formula; system; theory; remark; result
β-Si3N4(0001) bearing 6.0 NH2 groups and 6.0 NH groups per nm²; "reaction N-SiH(NMe2)2* + NH3 → N-SiH(NH2)(NMe2)* + HNMe2 (co-reactant's ligand exchange; following N-H* + SiH(NMe2)3 → N-SiH(NMe2)2* + HNMe2; the grafted Si is bonded to one NH of the surface), surface cell area 1.50 nm²"; r²SCAN+rVV10; -; product-state bond length of the newly formed Si–N bond 1.71 Å
a-HfO2 with chemisorbed Ru(EtCp) (OH: 6.7 nm⁻², bound through O, formed from Ru(EtCp)2 + O-H* with EtCpH released); reaction Ru(EtCp)* + H2 → RuH(EtCp)* + H* (with that H on an atom that held the fragment), in-plane cell area 1.19 nm², pressure of the gas 10 Pa; transition-state theory on HSE06-D3(BJ)//r²SCAN+rVV10; "not checked against measurements; one patch of a glass that a learned potential made; the adsorbed molecule has a nearly broken bond; the product can fall back, so it assumes a further step that takes 1 s; the reference surface relaxed to a lower form; with estimated vibrations"; "log10 of the site-normalized net reaction rate in s⁻¹ at 150 °C, with competing channels neglected -17.1; log10 of the site-normalized net reaction rate in s⁻¹ at 250 °C, with competing channels neglected -15.9; log10 of the site-normalized net reaction rate in s⁻¹ at 350 °C, with competing channels neglected -15.0; log10 of the site-normalized net reaction rate in s⁻¹ at 450 °C, with competing channels neglected -14.4"
low-cristobalite SiO2(101) with 4.9 single silanol groups per square nanometre; reaction O-H* + Hf(OMe)4 → O-Hf(OMe)3* + MeOH (first ligand exchange), surface cell area 1.63 nm²; ωB97M-V//r²SCAN+rVV10; r2SCAN+rVV10 missed its lab check on barriers; "activation energy from the adsorbed state 0.02 eV; transition-state energy relative to the separated reactants -1.35 eV; reverse activation energy from the adsorbed products 0.69 eV; overall reaction barrier, maximum energy rise from any state to a subsequent state, including product desorption 0.87 eV"
hydrogen-covered GaN(0001); reaction H* + H* → H2(g) (recombinative desorption) at two neighbouring top atoms (In-H and Ga-H), three-quarters of the surface atoms H-terminated, A = 1.05 nm² per cell; HSE06-D3(BJ)//r²SCAN+rVV10; not checked against measurements; "reaction energy to the separated products 1.67 eV; energy change of reaction up to the adsorbed products 1.44 eV; E_des of the gaseous product 0.24 eV"